With DFT-PBE, we obtain for Si2CO6 in C2, No. 5 (under uniaxial strain of -2.4% in the [010] direction) an effective mass of electrons of 0.74 mₑ.

With DFT-PBEsol, we obtain for GeCSi2O8 in C2, No. 5 an effective mass of electrons of 0.70 mₑ.

With DFT-PBE, we obtain for Li8GeO6 in R-3, No. 148 ((0001)-plane biaxial strain: +1.6%, cell clamped out of plane) an effective mass of electrons of 0.64 mₑ.

Calculations on SrGa2As2 in P21/c with WC yield an effective mass of electrons of 0.30 mₑ.

With DFT-PBEsol, we obtain for ordered Si0.5Ge2.5N4 in Cc, No. 9 an effective mass of electrons of 0.30 mₑ.

With r2SCAN+D3(BJ), we obtain for RbPb2I5 in I4/mcm, No. 140 (remark: doubtful) an effective mass of electrons of 0.38 mₑ.

Calculations on a 2D sheet of MnBiSbTe4 (biaxial in-plane strain ε = +1.2%) with DFT-PBE yield an effective mass of electrons of 0.10 mₑ.

With DFT-PBE, we obtain for KInS2 in R-3m (+0.75% biaxial strain in the (0001) plane) an effective mass of electrons of 0.22 mₑ.

Calculations on ordered In0.25Ga0.75Te0.25Se0.75 in P3m1, No. 156 with PBEsol+D3(BJ) yield an effective mass of electrons of 0.07 mₑ.

Experiment gives SiO2 (amorphous) an electron mass of 0.5 m_e (film, tunnelling effective mass, thermally grown thin oxide, Fowler-Nordheim tunnelling). With DFT-PBEsol, we obtain for alpha-quartz SiO2 in P3221 (+1.2% biaxial strain in the (0001) plane) an effective mass of electrons of 0.50 mₑ.

With DFT-PBEsol, we obtain for Lu4Ti3O12 in R-3, No. 148 (-1% (0001) biaxial strain) an effective mass of electrons of 1.43 mₑ.

Calculations on In2BN3 in P6_3mc, No. 186 with DFT-r2SCAN yield an effective mass of electrons of 0.11 mₑ.

With mBJ, we obtain for ordered Sn0.5Si0.5O2 in I4_1md, No. 109 an effective mass of electrons of 0.34 mₑ.

Calculations on 4H-SnS2 in P6_3mc, No. 186 with DFT-PBE yield an effective mass of electrons of 0.39 mₑ.

Calculations on ordered Sn1.5Ge0.5SiN4 in Pm, No. 6 (under uniaxial strain of -0.75% in the [010] direction) with optB88-vdW yield an effective mass of electrons of 0.24 mₑ.

With DFT-PBE, we obtain for alpha-Rh2O3 (+1% (10-10) biaxial strain) an effective mass of electrons of 2.51 mₑ.

With PBE+D3(BJ), we obtain for ordered SnSe0.75S1.25 in Cm, No. 8 (+0.75% (001) biaxial strain) an effective mass of electrons of 0.37 mₑ.

Calculations on cadmium dolomite (Mg0.5Cd0.5CO3) (shear strain of +3.6% between the [1-100] and [0001] directions) with WC yield an effective mass of electrons of 0.91 mₑ.

With GLLB-SC, we obtain for SrC2N2S2 in C2/c, No. 15 (remark: doubtful) an effective mass of electrons of 1.71 mₑ.

With DFT-PBEsol, we obtain for Bi4PO4Cl in C2/m (remark: doubtful: the gap is so narrow that the bands may be inverted) an effective mass of electrons of 0.16 mₑ.

With DFT-r2SCAN, we obtain for PbZrO3 in Amm2, No. 38 an effective mass of electrons of 0.36 mₑ.

With rev-vdW-DF2, we obtain for SnMoO5 in P21/m (remark: doubtful: the k-points may have missed a band edge, or a crossing of bands) an effective mass of electrons of 3.10 mₑ.

With TPSS, we obtain for Cs2PtC2 in P-3m1, No. 164 an effective mass of electrons of 0.34 mₑ.

With SCAN, we obtain for Cs2TlBiF6 in Fm-3m an effective mass of electrons of 0.43 mₑ.

With DFT-PBEsol, we obtain for ScTlSe2 in R-3m, No. 166 an effective mass of electrons of 0.74 mₑ.

Calculations on ScInAlN3 in P3m1, No. 156 (under uniaxial strain of -0.75% in the [11-20] direction) with DFT-r2SCAN (remark: doubtful) yield an effective mass of electrons of 0.67 mₑ.

With DFT (LDA), we obtain for YAlN2 in P4/mmm, No. 123 (remark: doubtful) an effective mass of electrons of 0.27 mₑ.

Calculations on MgSnO2 in Pm, No. 6 with optB88-vdW yield an effective mass of electrons of 0.60 mₑ.

With DFT-PBEsol, we obtain for brannerite-type ZnV2O6 (under uniaxial strain of -1.2% in the [010] direction) (remark: doubtful) an effective mass of electrons of 1.48 mₑ.

Measurements on GaSb (F-43m) at ambient pressure find an electron mass of 0.04 m_e (298 K). Calculations on GaSb (under 3 GPa pressure) with GLLB-SC (remark: doubtful) yield an effective mass of electrons of 0.04 mₑ.

With rSCAN, we obtain for YGaN2 in P3m1 an effective mass of electrons of 0.15 mₑ.

With rev-vdW-DF2, we obtain for ZrPtS4 in P2/m an effective mass of electrons of 0.43 mₑ.